Computed values

HSE predicts that CrWSi4 (space group F222) (remark: doubtful: the cell and its end members may not have kept one structure) has a mixing energy relative to CrSi2 and WSi2 in the Fddd structure of 28.43 meV/atom.

LAK predicts that CrW3Si8 (space group C222) (remark: doubtful: it includes the strain energy of another functional's geometry) has a mixing energy relative to CrSi2 and WSi2 in the Fddd structure of 12.74 meV/atom.

GGA-PBEsol gives orthorhombic Cr3WSi8 (space group C222) (remark: doubtful: the cell and its end members may not have kept one structure) a mixing energy relative to CrSi2 and WSi2 in the Fddd structure of 16.20 meV/atom.